{"formula": "Sc4GeSiC", "sg": "No. 63", "xc": "r2SCAN", "shear modulus G [GPa]": 68.3, "E-modulus [GPa]": 166, "Poisson's ratio ν": 0.22, "volumetric mass density [g/cm³]": 3.68, "bulk modulus of elasticity [GPa]": 98.3, "universal anisotropy factor A_U": 0.41}
{"formula": "LiTl4AcO8", "sg": "R3m", "xc": "r2SCAN", "distance between the nearest lithium and oxygen atoms [angstrom]": 1.97, "distance between the nearest thallium and oxygen atoms [angstrom]": 2.13, "distance between the nearest actinium and oxygen atoms [angstrom]": 2.36}
{"formula": "Au5Sn6", "sg": "C2/m", "xc": "r2SCAN", "gold 5d density of states at the Fermi energy per eV per gold atom": 0.085, "tin 5s density of states at the Fermi energy per eV per tin atom": 0.072, "tin 5p density of states at the Fermi energy per eV per tin atom": 0.52}
{"formula": "cesium potassium iron oxide Cs2K4Fe2O5", "sg": "No. 12", "xc": "r²SCAN+U", "shear modulus G [GPa]": 13.4, "E-modulus [GPa]": 35.9, "Poisson's ratio ν": 0.34, "volumetric mass density [g/cm³]": 3.70, "bulk modulus of elasticity [GPa]": 36.4, "universal anisotropy factor A_U": 2.5}
{"formula": "intermetallic Ti2NbMn3", "sg": "No. 123", "xc": "r2SCAN", "shear modulus G [GPa]": 76.2, "E-modulus [GPa]": 192, "Poisson's ratio ν": 0.26, "volumetric mass density [g/cm³]": 7.01, "bulk modulus of elasticity [GPa]": 134, "universal anisotropy factor A_U": 0.43}
{"formula": "Ti3Nb2C4", "sg": "C2/m", "xc": "r2SCAN", "bare intraband plasma frequency ħω_p [eV]": 3.21, "lowest unscreened intraband plasma energy over electric-field directions [eV]": 2.75, "lowest volume plasmon energy E_p [eV]": 22.46, "total solar absorptance of an opaque surface [%]": 47, "fraction of daylight transmitted by a 10-nm-thick film [%]": 22, "width of the photon-energy range with hyperbolic dispersion [eV]": 0.00}
{"formula": "hafnium tin sulfide Hf5Sn3S", "sg": "No. 193", "xc": "r2SCAN", "hafnium 5d density of states at the Fermi energy per eV per hafnium atom": 0.59, "tin 5s density of states at the Fermi energy per eV per tin atom": 0.004, "tin 5p density of states at the Fermi energy per eV per tin atom": 0.069, "sulfur 3p density of states at the Fermi energy per eV per sulfur atom": 0.055}
{"formula": "intermetallic HfTiAg", "sg": "No. 129", "xc": "r2SCAN", "product of resistivity and electron mean free path along the least favourable axis [×10⁻¹⁶ Ω m²]": 26.3}